Crystal & Case & Functional & Remark & Result \\
\hline
t-HfO2 (112) slab in vacuum (P42/nmc, 8 cation layers) & 1 adsorbed H2O per face per 36 Å² surface unit cell, indices based on a 3.6 × 3.6 × 5.2 Å unit cell & r2SCAN+rVV10 & not checked against measurements; it may have no barrier to the lower form; sensitive to the arrangement of H; only metastable & ECN of cation layer 1 from the higher-vacuum-level face 5.7; ECN of cation layer 2 from the higher-vacuum-level face 6.1; ECN of cation layer 3 from the higher-vacuum-level face 7.1; ECN of cation layer 4 from the higher-vacuum-level face 6.3; ECN of cation layer 5 from the higher-vacuum-level face 6.4; ECN of cation layer 6 from the higher-vacuum-level face 7.0 \\
a free-standing (001) film of 8 cation layers cut from polar orthorhombic (Pca21) Hf0.5Zr0.5O2 & polar axis c, Hf and Zr in alternate planes, with 1 × (OH⁻ added on the positive face and H⁺ added on the negative face) per 26 Å² cell & r2SCAN+rVV10 & not checked against measurements & cation layer 1 effective coordination number (layers numbered from the +P face) 5.5; cation layer 2 effective coordination number (layers numbered from the +P face) 6.8; cation layer 3 effective coordination number (layers numbered from the +P face) 6.8; cation layer 4 effective coordination number (layers numbered from the +P face) 6.8; cation layer 5 effective coordination number (layers numbered from the +P face) 6.8; cation layer 6 effective coordination number (layers numbered from the +P face) 6.8 \\
unsupported (001) nanosheet comprising 6 cationic layers of orthorhombic Pca21-ZrO2 & clean slab at -3% equibiaxial strain, polar axis along [001], surfaces named for the initial (as-cut) polarization direction & r2SCAN+rVV10 & not checked against measurements; the film left that phase as it relaxed, and what it became depends on the search & cation layer 1 effective coordination number (layers numbered from the +P face) 4.6; cation layer 2 effective coordination number (layers numbered from the +P face) 5.8; cation layer 3 effective coordination number (layers numbered from the +P face) 6.2; cation layer 4 effective coordination number (layers numbered from the +P face) 6.2; cation layer 5 effective coordination number (layers numbered from the +P face) 5.8; cation layer 6 effective coordination number (layers numbered from the +P face) 4.6 \\